* reactant complex of the gas-phase ligand exchange Co(Me-amd)2 + Zn(C2H5)2 → Co(Me-amd)(C2H5) + Zn(Me-amd)(C2H5), quartet; Me-amd: N,N'-dimethylacetamidinate: ωB97X-D3(BJ) separation of the zinc and nitrogen atoms between which the reaction forms a bond 2.39 angstrom, zinc-nitrogen bond order from Mayer analysis for the bond that the reaction forms 0.10